Simulation summary

formula, space group, case, theory, remark, site-exchange energy for two neighboring atoms [eV]
Hf2 Te3, R-3, "Hf_Te–Te_Hf double antisite, charge: 0", r2SCAN+rVV10, "ends as another defect, in which an exchanged atom lies far from the site that it was given", 5.29
orthorhombic CaGe₂O₅, -, "Ca_Ge–Ge_Ca double antisite, charge: 0", r2SCAN, -, 4.62
Cd7ZnTe8, F-43m, "Cd and Zn on each other's sites, charge: 0", r2SCAN+rVV10, -, -0.15
Zr3TiO8, I-42m, "Ti and Zr on each other's sites, charge: 0", r2SCAN, -, 0.42
Cu1 F6 Pt1, P-1, "Cu_Pt–Pt_Cu double antisite, charge: 0", r2SCAN, -, 1.78
Cu4 Ge1 La1 P2, P4/nmm, "Cu_Ge–Ge_Cu double antisite, charge: 0", r2SCAN, -, 1.53
Zn2SnO4, Cmmm, "Sn and Zn on each other's sites, charge: 0", r2SCAN, "ends as another defect, in which an exchanged atom lies far from the site that it was given; Another defect let the crystal relax to a form that is 15 meV per atom lower, so the crystal is unstable at 0 K, and these numbers are for the undistorted form", 0.03
O8 Ru3 Ti1, Immm, "Ru_Ti–Ti_Ru double antisite, charge: 0", r2SCAN, -, -0.03